Calculations on the 119Sn Mössbauer spectrum of Ba3Sn2O7 [I4/mmm] with r2SCAN meta-GGA yield a Sn Mössbauer isomer shift with respect to CaSnO3 or SnO2 of 0.12 mm/s, a Sn Mössbauer ΔE_Q of 0.43 mm/s, a V_zz(Sn) of -5.18 ×10²¹ V/m² and a quadrupole asymmetry parameter for tin of 0.00.

Calculations on Cu2Co3MnO8 [P4_332] with r²SCAN+U yield a magnetisation μ_0M of 0.18 T and a spin polarization of the density of states at the Fermi level of 100 %.

With r2SCAN meta-GGA, we obtain for Hf4C2Se [R-3m] a volume-normalized absorption cross section of a small nanosphere in water (400–700 nm) of 17 μm²/μm³ and a volume-normalized absorption cross section of a small nanosphere in water (700–1350 nm) of 4.3 μm²/μm³.

With r2SCAN meta-GGA, we obtain for Ba2MgPd4Ge3 [P-4m2] a real relative permittivity (n² − k²) at 633 nm of -5.7 and an imaginary part of the dielectric function at 633 nm of 10.